crystal	case	method	remark	result
beta-gallium oxide	Ptᵢ defect, in the lowest form on its migration path	HSE06	a rival form or path lies close; not checked against measurements	algebraically smallest eigenvalue of Pij, the elastic dipole tensor, in the +2 charge state with EF at the valence-band edge (positive if the crystal expands) 10.3 eV; middle principal elastic dipole moment at charge +2, Fermi level at VBM (sign convention: positive expands the crystal) 22.4 eV; maximum eigenvalue of the elastic dipole tensor Pij for q = +2 and EF = E_VBM (positive = expansive) 31.7 eV
the gas-phase dissociation WFCl2⁺ → WCl2⁺ + F	-	ωB97M-V//ωB97X-D3(BJ)	not checked against measurements; a ground state's spin is unsure	dissociation energy (T = 0 K) 5.45 eV
dissociative electron capture by gaseous SiHClI₂ to give SiHClI + I⁻	-	ωB97M-V//ωB97X-D3(BJ)	not checked against measurements	thermochemical onset at 0 K 0.10 eV
the gas-phase dissociation AlH(OMe)2⁻ → AlH(OMe) + OCH3⁻	-	ωB97M-V//ωB97X-D3(BJ)	not checked against measurements; the ion is at best metastable	dissociation energy (T = 0 K) 3.37 eV